Calculated properties

With LAK on r2SCAN geometries, we obtain for an H atom (neighbours In at 1.86 Å (which has 4 O), In at 1.94 Å (5 O); nearest O at 2.71 and 2.79 Å) at an O vacancy holding one H (charge +1; as H on metal; the missing O was bonded to 2 In and 1 Zn; nearest metals In at 2.0 Å, In at 2.1 Å, Zn at 2.2 Å, Zn at 3.1 Å and Ga at 3.2 Å) in amorphous InGaZnO4 of low density (5.24 g/cm³) (remark: such values missed their lab check, which had only other elements; a learned potential made the glass) a quadrupole coupling C_Q of ²H of 0.069 MHz and a field-gradient asymmetry η of 0.04.